Simulation summary

compound, case, theory, quadrupole coupling constant e²qQ/h of ⁷⁵As [MHz], ∫(ρ↑ − ρ↓) dV over the atom's Voronoi cell [electrons]
cubic GaAs, "As–vacancy complex (As_Ga–Va_Ga), charge -2, spin 1/2, about Cs symmetry, nucleus: As with 2 Ga at 2.47 Å and 1 As at 2.50 Å, 4.36 Å from the atom with the most spin", DD-PBE0 on HSE06 geometries, 153, 0.107